Calculated properties

- InGa4P3As2 (space group R3m, rhombohedral), (11-20)-oriented surface, slab thickness = 4.0 Å: GGA-PBEsol electron affinity (EA) 3.75 eV
- BN (space group Fmm2, orthorhombic), freestanding sheet, 5L: DFT-LDA electron affinity (EA) 2.01 eV; vs experimental value: BN (cubic, F-43m): electron affinity -0.3 eV
- SnGeSSe (space group R3m), (11-20) surface, 4.0 Å film: PBE0@PBE electron affinity (EA) 3.16 eV
- CsCl, (110)-oriented film, t ≈ 8 Å, outermost Cs atoms replaced with Ag: r2SCAN meta-GGA electron affinity (EA) 6.00 eV
- Bi3SbS2Te4 (space group Cm), sheet, 1 layer: PBEsol+D3(BJ) (remark: doubtful) electron affinity (EA) 4.23 eV
- GeTe (space group Ibam, orthorhombic), freestanding sheet, 2L: DFT-LDA electron affinity (EA) 4.87 eV; vs experimental value: GeTe (R3m): electron affinity 4.2 eV (2e+20 carriers per cm³, from Al-Al2O3-GeTe junction, tunnelling)
- InGa2N3 (space group Cmc21), (110) surface, 9.9 Å film: PBEsol+D3(BJ) electron affinity (EA) 4.48 eV
- α-quartz SiO2 (space group P3_121, trigonal), (0001)-oriented surface, slab thickness = 9.1 Å: HSE06+D3(BJ) electron affinity (EA) 4.23 eV; vs experimental value: SiO2 (amorphous): electron affinity 0.9 eV (300 K, approximate)
- GaAlO3 (space group R-3, rhombohedral), (11-20)-oriented surface, slab thickness = 9.9 Å: PBE+D3(BJ) electron affinity (EA) 5.03 eV
- alpha-Al2O3 (space group R-3c), (0001) surface, 8.7 Å film: WC electron affinity (EA) 1.76 eV; vs experimental value: Al2O3 (phase not stated): electron affinity 1.92 eV
- Na3YCl6 (space group R-3), (11-20) surface, 7.0 Å film: GGA-PBEsol electron affinity (EA) 2.42 eV
- Pb5SnSe6 (space group C2/m, monoclinic), (010)-oriented surface, slab thickness = 12.9 Å: GGA-PBEsol electron affinity (EA) 3.85 eV